DFT results

## a parallel bilayer of MoSi2N4 in AbBcBbA AbBcBbA stacking, under a vertical pressure of 4 GPa, sites lettered from the bottom, anions in capitals
HSE06-D3(BJ) on r2SCAN+rVV10 geometries results
remark: not checked against measurements; sensitive to the layer spacing, which this method didn't relax
energy (enthalpy) relative to AbBcBbA BcCaCcB stacking: 167.46 meV per unit cell

## parallel bilayer of WSi2N4 in AbBcBbA AbBcBbA stacking, under a vertical pressure of 2 GPa, sites lettered from the bottom, anions in capitals
optB86b-vdW results
remark: not checked against measurements
energy (enthalpy) relative to AbBcBbA BcCaCcB stacking: 100.37 meV per unit cell
interlayer spacing between the facing atomic planes: 3.259 Å